First-principles data

PET-OMAD-S (machine-learned potential) run on ordered PbTe0.5S0.5 (space group #115) (remark: without LO-TO splitting) finished: highest phonon wavenumber at q = 0 (without LO–TO splitting) = 184 cm⁻¹
GGA-PBE run on In4As3P (space group P-43m) (remark: without LO-TO splitting) finished: highest phonon wavenumber at q = 0 (without LO–TO splitting) = 279 cm⁻¹
PET-MAD-S 1.6 (machine-learned potential) run on vacancy-ordered double perovskite cesium hexabromostannate, in the Cs2SnCl6 lattice (remark: without LO-TO splitting) finished: highest phonon wavenumber at q = 0 (without LO–TO splitting) = 218 cm⁻¹ [measured: unstrained Cs2SnBr6 (Fm-3m): highest zone-centre phonon = 222 cm⁻¹ (298 K, nu3 (t1u) mode)]
PET-MAD-S 1.6 (machine-learned potential) run on Hf1 Nb1 Si4 Ta2 (space group #25) (remark: without LO-TO splitting) finished: highest phonon wavenumber at q = 0 (without LO–TO splitting) = 404 cm⁻¹